Simulation summary

interstitial H in the subsurface of Al-terminated NiAl(100), H: 1.5 at./nm², strongest-binding site ≤ 2.15 Å deep by rev-vdW-DF2 => maximal displacement magnitude among host atoms 0.20 Å, elastic strain energy stored in the host lattice 0.19 eV
the transition state for diffusion of F into the Rh(100) surface, 1.7 F atoms/nm², between its most stable site on the surface and that 2.15 to 4.3 Å deep by rev-vdW-DF2 (remark: the saddle leads to a state with a displaced host atom) => maximal displacement magnitude among host atoms 0.84 Å, elastic strain energy stored in the host lattice 3.00 eV
N* on Ni/Si-terminated NiSi(010), axes b < a < c, the most weakly bound atom of an adsorbed layer of 5.2 N atoms/nm² (3 per cell), with the others left on the surface, most stable site by rev-vdW-DF2 => maximum displacement d_max of any host atom in response to all N in the supercell 0.37 Å, host deformation energy E_def (per cell, all N atoms combined) 0.66 eV
C adatom on Mo(100), C at its most stable site, 1.3 atoms/nm² by rev-vdW-DF2 => maximal displacement magnitude among host atoms 0.37 Å, elastic strain energy stored in the host lattice 0.42 eV
saddle point for N migration into the Si-terminated (011) surface of IrSi, axes b < a < c, the most weakly bound atom of an adsorbed layer of 5.1 N atoms/nm² (4 per cell), with the others left on the surface, between its most stable site up to 2.15 Å deep and that 2.15 to 4.3 Å deep by rev-vdW-DF2 (remark: the layer reconstructs the surface, and other reconstructions may be lower; a whole plane shifted sideways, so it may depend on the slab's size) => maximum displacement d_max of any host atom in response to all N in the supercell 1.31 Å, host deformation energy E_def (per cell, all N atoms combined) 5.72 eV
H in a subsurface interstice of ferromagnetic Co(0001), H adlayer at 10.5 at./nm² (5 at./cell), most weakly held atom buried at its energetically preferred site no more than 2.15 Å down, rest of the layer still on the surface by rev-vdW-DF2 => maximum displacement d_max of any host atom in response to all H in the supercell 0.08 Å, host deformation energy E_def (per cell, all H atoms combined) 0.12 eV
interstitial oxygen just below the ruthenium (0001) surface, O coverage 15.7 atoms/nm² (9 per cell), most weakly bound atom at its most stable site 2.15–4.3 Å below the surface, the rest staying adsorbed by rev-vdW-DF2 => maximum displacement d_max of any host atom in response to all O in the supercell 0.33 Å, host deformation energy E_def (per cell, all O atoms combined) 3.31 eV
F* on Co/Si-terminated CoSi(100), weakest-bound F at 5.1 atoms/nm² (4/cell), most stable site, others still adsorbed by rev-vdW-DF2 => maximum displacement d_max of any host atom in response to all F in the supercell 0.16 Å, host deformation energy E_def (per cell, all F atoms combined) 0.49 eV